Calculated properties

We ran r²SCAN+rVV10 on the etch step *MoOF2 + *F → MoOF3(g) (the Mo is an adatom, and takes F from the terrace) on Mo(110) with 0.9 F per nm² on its terrace (1.12 nm² cell) and found that its molybdenum-fluorine distance in the transition-state geometry, for the bond that forms is 2.33 Å, its r‡(Mo-F), shorter of two cleaved bonds is 2.74 Å, its Mo-F interatomic distance at the saddle point, longer of two bonds the reaction breaks is 3.63 Å and its minimum possible magnitude of the TS imaginary frequency is 98 cm⁻¹.